{"compound": "Li7CrN4", "space_group": "P-43m", "method": "DFT-r2SCAN", "mass density [g/cm³]": 2.41, "energy above the convex hull of competing phases [meV atom⁻¹]": 47, "cohesive energy (E_coh) [eV atom⁻¹]": 3.49, "DOS at E_F [per eV per atom]": 0.23}